crystal, space group, system, functional, remark, surface energy γ [J/m2]
Sc-Rh-Pd-Ga compound Sc₃RhPd₂Ga₃, #189, "(101̄0) facet, 6.3 Å thick", DFT (PBEsol), -, 1.80
CdGePAs, #9, "(010) facet, 16.5 Å thick", DFT (r2SCAN), -, 0.66
Ni-Ag-Cu compound NiAg₂Cu₄, #160, "(112̄0) facet, 6.6 Å thick", WC, doubtful: it includes the strain energy of another functional's geometry, 1.68
V₃B₃C, #63, "(001) facet, 7.4 Å thick", hybrid DFT (HSE06), doubtful: it includes the strain energy of another functional's geometry, 3.69
Pt4Sn, I4/m, "(101) surface, 10.2 Å film", MS0, doubtful: it includes the strain energy of another functional's geometry, 1.55
Ga₄Al₂AsSb₅, #5, "(100) facet, 19.2 Å thick", DFT (PBEsol), -, 0.61
LaSn, Cmcm, "(001) surface, 6.6 Å film", DFT (r2SCAN), -, 0.86
lanthanum iron aluminum oxide LaFe₂AlO₆, #44, "(100) facet, 11.1 Å thick", hybrid DFT (HSE06), -, 1.05
yttrium scandium aluminum nitride Y₂Sc₂AlN₅, #12, "(100) facet, 9.4 Å thick", PET-OMAD-S (machine-learned potential), -, 2.71
Co-Ni-Al compound Co₂Ni₃Al₂, #12, "(110) facet, 9.8 Å thick", DFT (PBEsol), -, 2.58
Ti-Mo compound TiMo₆, #69, "(100) facet, 7.8 Å thick", N12, doubtful: it includes the strain energy of another functional's geometry, 3.32
magnesium scandium copper germanide Mg₃Sc₃CuGe₂, #189, "(101̄0) facet, 18.1 Å thick", vdW-DF3-opt2, doubtful: it includes the strain energy of another functional's geometry, 1.38
RbAu₂PSe₄, #23, "(010) facet, 16.0 Å thick", r2SCAN+SOC, doubtful: it includes the strain energy of another functional's geometry, 0.11
cobalt chromium phosphide CoCrP₂, #11, "(001) facet, 5.8 Å thick", N12, doubtful: it includes the strain energy of another functional's geometry, 2.52
Cr-Ru compound CrRu₅, #8, "(010) facet, 4.0 Å thick", DFT (PBEsol), -, 3.48
strontium iron nitride SrFeN₂, #14, "(110) facet, 8.8 Å thick", N12, doubtful: it includes the strain energy of another functional's geometry, 0.85
titanium tungsten cobalt germanide Ti₂WCo₃Ge₃, #38, "(010) facet, 5.2 Å thick", DFT (r2SCAN), doubtful, 2.30
KTlO2, R-3m, "(11-20) surface, 5.2 Å film", mBEEF, doubtful: it includes the strain energy of another functional's geometry, 0.48
Rb₂HgGeSe₄, #82, "(100) facet, 3.9 Å thick", DFT (LDA), doubtful: it includes the strain energy of another functional's geometry, 0.29
Mo-Ru-Co compound MoRu₂Co, #187, "(112̄0) facet, 5.4 Å thick", DFT (r2SCAN), -, 2.66
Pd-Sn compound Pd₁₃Sn₂, #2, "(100) facet, 9.0 Å thick", DFT (PBEsol), -, 1.77
magnesium zinc aluminum germanide Mg₃ZnAl₃Ge₂, #189, "(101̄0) facet, 5.8 Å thick", DFT (r2SCAN), -, 0.90
Ru-Ir compound RuIr₄, #87, "(110) facet, 4.3 Å thick", DFT (PBEsol), -, 3.73
Pt2PdNi6, P42/mnm, "(100) surface, 7.7 Å film", optPBE-vdW, doubtful: it includes the strain energy of another functional's geometry, 2.22